[GGA-PBEsol] Ta3NbN4O4 [Cm]: mixing energy relative to TaNO and NbNO in the C2/m structure = 3.791 meV/atom